formula  system  functional  remark  result
a-InGaO (In:Ga = 1:5)  Ga atom (neighbours O at 1.81, 1.84 and 1.87 Å; H at 1.57 Å; nearest metal Ga at 2.94 Å; 1.57 Å from the defect) at interstitial H (charge -1; as H on metal; nearest metals Ga at 1.6 Å, Ga at 2.3 Å, Ga at 2.4 Å, Ga at 2.9 Å and In at 3.2 Å)  r²SCAN  such values missed their lab check; a learned potential made the glass; usually not the lowest form at this charge  ⁷¹Ga quadrupolar coupling constant C_Q -15.6 MHz; asymmetry parameter η of the electric field gradient tensor 0.34
Al diffusion in bulk fcc Rh  -  r²SCAN  this method missed its lab check  migration energy of the Al–vacancy pair on Rh sites 1.70 eV
a-InZnO (In:Zn = 1:2)  Zn atom (bonded to 4 O at 1.93 to 2.02 Å), defect-free, quenched sample 4  r2SCAN with semicore states  such values missed their lab check; a learned potential made the glass  QCC C_Q for Zn-67 14.8 MHz
Sb_Se defect in a free-standing 1T-SnSe2 monolayer  -  HSE  depends on the cell's size; a charge is only barely stable; such values missed their lab check  ε(0/-1) − E_v 1.40 eV; E_c − ε(0/-1) 0.12 eV; Fermi-level position of the 0/-1 charge-state transition, with the vacuum level as zero -5.18 eV